Simulation summary

| compound | symmetry | theory | remark | highest phonon wavenumber at q = 0 (without LO–TO splitting) [1/cm] |
|---|---|---|---|---|
| rhombohedral tricobalt carbide | R-3c | PET-OMat-S (machine-learned potential) | without LO-TO splitting | 638 |
| rhombohedral Zn₂Hg₃SSe₄ | R3m | MACE-MPA-0 (machine-learned potential) | without LO-TO splitting | 254 |